Q: What does PBEsol give for BaRu2Ga5 (Immm) (+0.5% biaxial strain in the (001) plane)?
A: The atomic volume is 19.3 Å^3/atom.

Task: estimate the HSE06+D3(BJ) result for NbHfS₄ (P2/m, No. 10).
Answer: mean density of states in a window of roughly ±0.2 eV centred on EF 0.319 states/eV per atom

Q: What does r2SCAN give for WMoTa₂Si₂C₆ (Cm, No. 8) ((001) biaxial strain, ε = +1.2%)?
A: The mean density of states in a window of roughly ±0.4 eV centred on EF is 0.389 states/eV per atom, the E_strained − E_unstrained is 4.049 meV per atom and the avg. in-plane stress (+ = tension) is 4.385 GPa.

Q: What does BEEF-vdW give for neon (P6₃/mmc, No. 194) (pressure: 1.5 GPa)?
A: The atomic volume is 15.6 Å^3/atom.

Task: estimate the PBEsol result for Mg₃Au₄Mn (I4/mmm, No. 139) ((001) biaxial strain, ε = +2.25%).
Answer: net spin moment 0.50 μ_B/atom

Q: What does r2SCAN give for V₂ZrTe₄ (Cm, No. 8)?
A: The net spin moment is 0.00 μ_B/atom.

Task: estimate the PBEsol result for ordered Ba₀.₅Sr₀.₅F (R-3m, No. 166).
Answer: formation energy from the elements -2.90 eV atom⁻¹

Q: What does MACE-MPA-0 (machine-learned potential) give for Ti3MoCo2Si3 (Amm2) (+2% biaxial strain in the (001) plane, other dimensions held)?
A: The E_strained − E_unstrained is 13.14 meV per atom and the avg. in-plane stress (+ = tension) is 7.365 GPa.

Task: estimate the vdW-DF2 result for C₁₈H₁₂IN₃O₃ (P-1, No. 2) (remark: doubtful).
Answer: conduction-band effective mass 8.71 m_0

Q: What does PET-OMat-S (machine-learned potential) give for Zn₂Ni₄Ti₃Hf₃ (I4mm, No. 107) (ordered, space group I4mm, 78% unlike pairs) (remark: without LO-TO splitting)?
A: The ω_max(Γ) is 243 cm⁻¹.

Task: estimate the PET-MAD-S 1.6+D3(BJ) (machine-learned potential) result for Te2PtS6 (C2/m).
Answer: atomic volume 23.2 Å^3/atom

Task: estimate the r2SCAN+D4 result for C₄H₁₀N₂S₄ (P2₁/c, No. 14).
Answer: hole eff. mass (directional harmonic avg.) 1.329 m_0